Calculated properties

[DFT-PBEsol] zinc-blende GeSi, Au_Si, ordered cell, defect charge +1 (remark: rough, as its electronic state depends on the k-points; the force constants are rough): Au–Ge stretching force constant for the 4 nearest Ge neighbors = 5.6 eV/Å²